Computed values

A carbon–oxygen defect pair (C_B–O_N) in c-boron nitride (charge +1, spin 1/2, about C3v symmetry, nucleus: B with 4 N at 1.56 Å, 4.84 Å from the atom with the most spin, mean of 3 alike) was studied in HSE06 hybrid DFT, where its C_Q(¹¹B) equals -0.09 MHz, its atomic spin population (Voronoi partitioning) equals 0.002 electrons and its net p-electron spin within the atom's projector augmented-wave sphere equals 0.001 electrons.